Simulation summary

formula, system, theory, remark, result
low-cristobalite SiO2 (101) facet terminated by single silanols at 4.9/nm², "C atom (in C3H9O4Si; bonded to 2 H, O and C) of the adsorbed product of the step O-SiHMe(OEt)* + O3 → O-SiMe(OEt)(OOOH)* (earlier: SiHMe(OEt)2 binds at O-H and loses OEt as EtOH), adsorbed at a surface density of 0.61 × 10¹⁴ per cm²", PBEsol ΔSCF on r²SCAN+rVV10 geometries, not checked against measurements; the product may have lower forms, "core-level C 1s binding-energy shift (relative to C bonded to 2 H, O and C in gaseous SiHMe(OEt)2) 0.21 eV"
"bare, unpassivated (001) surface of the monoclinic polymorph of HfO2", "C atom (bonded to 3 H and Al, and to Hf of the surface) of intact adsorbed AlMe3, adsorbed at a surface density of 0.95 × 10¹⁴ per cm²", r²SCAN ΔSCF on r²SCAN+rVV10 geometries, "not checked against measurements; the surface is metastable, as it has a lower form; at best metastable, as a reacted form is lower", ΔE_B(C 1s) relative to gaseous Me3Al (reference C bound to 3 H and Al) -0.27 eV; initial-state C 1s binding-energy shift vs. C bound to 3 H and Al in gas-phase trimethylaluminum 1.26 eV; final-state effect on the carbon 1s binding-energy shift relative to carbon bonded to 3 H and Al in gas-phase TMA -1.53 eV
clean Ge(100)-p(2×2) surface with asymmetric dimers, "C atom (bonded to H, 2 C and Co; one of 5 alike) of intact adsorbed CoCp(CO)2, adsorbed at a surface density of 0.78 × 10¹⁴ per cm²", HSE06 ΔSCF on r²SCAN+rVV10 geometries, "not checked against measurements; less sure, as electrons probably drifted into a level that the hole pulls down", "core-level C 1s binding-energy shift (relative to C bonded to H, 2 C and Co in gaseous CoCp(CO)2) -0.46 eV"
bare Ru(0001) slab, "C atom (bonded to O and 3 C) of intact adsorbed tBuOH, adsorbed at a surface density of 0.99 × 10¹⁴ per cm²", PBEsol ΔSCF on r²SCAN+rVV10 geometries, not checked against measurements, "core-level C 1s binding-energy shift (relative to C bonded to O and 3 C in gaseous tBuOH, after adding the adsorbate-free surface's work function) -0.35 eV"
pristine bixbyite-type In2O3(111), "C atom (bonded to 3 H and C; C-C 1.51 Å) of intact adsorbed iPrOH, adsorbed at a surface density of 0.56 × 10¹⁴ per cm²", PBEsol ΔSCF on r²SCAN+rVV10 geometries, not checked against measurements, core-level C 1s binding-energy shift (relative to C bonded to 3 H and C in gaseous iPrOH) -0.24 eV
"ZrO2(-111) (monoclinic, hydroxylated, bridging OH at 4.5 nm⁻²)", "C atom (in C6H6N; bonded to H and 2 C; one of 4 alike) of the adsorbed product of the step OH* + aniline → NHPh* + H2O, adsorbed at a surface density of 0.75 × 10¹⁴ per cm²", PBEsol ΔSCF on r²SCAN+rVV10 geometries, not checked against measurements; the product may have lower forms, "core-level C 1s binding-energy shift (relative to C bonded to H and 2 C in gaseous aniline, C-C 1.39 to 1.40 Å) -1.09 eV"
4H-silicon carbide, "boron–scandium complex (BSi–ScSi), 4H polytype, charge 0, on the Si site with 4 C at 1.88 to 1.89 Å, atom: C with 1 B at 1.61 Å, 1 C at 1.84 Å, 2 Si at 1.99 to 2.00 Å and 1 Sc at 2.34 Å, 1.6 Å from the defect", PBEsol ΔSCF on r²SCAN geometries, such values missed their lab check, C 1s core-level shift relative to the same site in the perfect crystal 1.22 eV; C 1s core-level shift with respect to the site-averaged pristine bulk value 1.20 eV
clean (100) facet of the cubic polymorph of TaN (distorted structure), "C atom (bonded to 3 H and C; one of 4 alike) of intact adsorbed Hf(NEtMe)4, adsorbed at a surface density of 0.65 × 10¹⁴ per cm²", PBEsol ΔSCF on r²SCAN+rVV10 geometries, "not checked against measurements; the thin slab distorts; the surface is metastable, as it has a lower form; the slab is probably too thin, so it may be 0.4 eV off; the hole is probably overscreened in this small cell; a charge-transfer final state, so the main line may lie higher", "core-level C 1s binding-energy shift (relative to C bonded to 3 H and C in gaseous Hf(NEtMe)4, after adding the adsorbate-free surface's work function) -0.24 eV"